crystal	symmetry	method	largest local magnetic moment (spin contribution) [μ_B]
KNaGdTaO5	P4/nmm	DFT (PBEsol)	6.883